Task: estimate the rev-vdW-DF2 result for CHCCHCHCHC on the N/Ti-terminated (100) surface of TiN.
Answer: shortest bond from adsorbate C to surface N 1.40 Å, shortest bond from adsorbate C to surface Ti 2.04 Å and longest C-C bond length within the adsorbate 1.44 Å